First-principles data

With r²SCAN, we obtain for PtFe5 (space group Cmmm) a calculated electronic band gap E_g with SOC included of 0.00 eV.